Within DFT-PBEsol, Au₆In₂Ge in No. 12 is found to have a mean Ge-site bond distance (CN = 10) of 2.887 Å.